Simulation summary

Formula & Symmetry & System & Method & Mean distance from Al to 2 O neighbours (for the defect's Al) [Å] \\
\hline
quartz (SiO$_2$) & P3$_2$21 & pair made of aluminum on the silicon site and an interstitial copper atom, q = +1, point group C1 & PBEsol at r2SCAN's lattice & 1.692 \\